First-principles data

1. low-density non-crystalline InGaZnO4 (mass density 5.24 g/cm³), O atom (of a hydroxyl; neighbours Zn at 1.91 Å (which has 4 O), Zn at 2.03 Å (4 O); H at 1.005 Å; 1.0 Å from the defect) at interstitial H (charge -1; as a hydroxyl; nearest metals Zn at 2.4 Å, Zn at 2.4 Å, Ga at 2.6 Å, In at 2.9 Å and In at 3.5 Å): r2SCAN ΔSCF (remark: a learned potential made the glass; it may ionize in a larger cell; metals trap two of the electrons, and in HSE06 such forms are almost never as stable as charge +1; without the cell's charged background, about 0.2 eV higher per unit of positive charge) O 1s binding energy relative to the average for oxygen in the defect-free film 0.28 eV
2. amorphous SiO2 with 1.4 free OH per nm², etch step (*O)3Si(OH) + HF(g) → (*O)3SiF + H2O(g) (HF replacing OH), at the Si that starts bonded to O at 1.62, O at 1.63, O at 1.65 and O at 1.66 Å, whose 1.62 Å bond breaks, 1.45 nm² cell: HSE06-D3(BJ)//r2SCAN+rVV10 (remark: not checked against measurements; one patch of a glass that a learned potential made; one site of one small amorphous model; the surface is metastable, as it has a lower form) energy of adsorption before reaction (negative = favourable) -0.43 eV, reaction energy from separated reactants to separated products -0.36 eV, energy of the adsorbed products relative to the separated reactants -0.41 eV, desorption energy of the gas-phase product 0.05 eV